DFT results

Al$_{6}$Mn (Cmcm), aluminum-site indium ($\mathrm{In_{Al}}$) (site 1 of 3), 1 in 24 / PET-OMat-S (machine-learned potential) / substitution energy E$_{sub}$ 0.99 eV
laitakarite (Bi4Se3) (R-3m), Cd substituting for Bi (3-fold site), 1 in 16 / rVV10 / substitution energy E$_{sub}$ 0.80 eV
Co$_{2}$IrSc$_{4}$ (R$\bar{3}$m), cobalt-site zinc ($\mathrm{Zn_{Co}}$), 1 in 8 / r2SCAN+rVV10 / substitution energy E$_{sub}$ -0.72 eV
GaGe$_{7}$Ti$_{4}$ (C2), germanium-site lead ($\mathrm{Pb_{Ge}}$) (site 1 of 5), 1 in 28 / SevenNet-l3i5 (machine-learned potential) / substitution energy E$_{sub}$ 1.38 eV
NiAs-type titanium monoselenide, titanium-site platinum ($\mathrm{Pt_{Ti}}$), 1 in 18 / r2SCAN-L (remark: doubtful: it includes the strain energy of another functional's geometry) / substitution energy E$_{sub}$ 2.26 eV
Ag$_{2}$BaSSiTe$_{3}$ (P1), sulfur-site antimony ($\mathrm{Sb_{S}}$), 1 in 4 / PBEsol+D3(BJ) (remark: doubtful: it includes the strain energy of another functional's geometry) / substitution energy E$_{sub}$ 2.51 eV
zinc germanate (I4$_{1}$/amd), germanium-site bismuth ($\mathrm{Bi_{Ge}}$), 1 in 4 / DFT-r2SCAN / substitution energy E$_{sub}$ 3.19 eV
NiV (Pnma), nickel-site cobalt ($\mathrm{Co_{Ni}}$) (11-fold site), 1 in 16 / r2SCAN+rVV10 / substitution energy E$_{sub}$ 0.10 eV
GePt$_{5}$Sc$_{2}$ (Pbam), scandium-site hafnium ($\mathrm{Hf_{Sc}}$), 1 in 8 / PET-OMat-S (machine-learned potential) / substitution energy E$_{sub}$ 0.49 eV
Nb3B2 (P4/mbm), N substituting for B, 1 in 12 / DFT-r2SCAN / substitution energy E$_{sub}$ 1.06 eV
CoCuTi (P4/nmm), copper-site palladium ($\mathrm{Pd_{Cu}}$), 1 in 8 / DFT-PBEsol / substitution energy E$_{sub}$ -0.71 eV
α-quartz germania (P3$_{1}$21), germanium-site platinum ($\mathrm{Pt_{Ge}}$), 1 in 9 / WC (remark: doubtful: it includes the strain energy of another functional's geometry) / substitution energy E$_{sub}$ 6.02 eV
PtRu$_{3}$ (P6$_{3}$/mmc), ruthenium-site silver ($\mathrm{Ag_{Ru}}$), 1 in 18 / DFT-HSE06 / substitution energy E$_{sub}$ 1.40 eV
Ti3Cu4 (I4/mmm), Sc substituting for Ti (10-fold site), 1 in 15 / SevenNet-0 (machine-learned potential) / substitution energy E$_{sub}$ -0.27 eV
ClCsF$_{2}$ (R$\bar{3}$m), chlorine-site iodine ($\mathrm{I_{Cl}}$), 1 in 8 / vdW-DF (remark: doubtful: it includes the strain energy of another functional's geometry) / substitution energy E$_{sub}$ -0.90 eV
1T-platinum diselenide, platinum-site bismuth ($\mathrm{Bi_{Pt}}$), 1 in 9 / rVV10 (remark: doubtful: it relaxed to a cell whose proportions differ from the given one's by over 8%) / substitution energy E$_{sub}$ 1.19 eV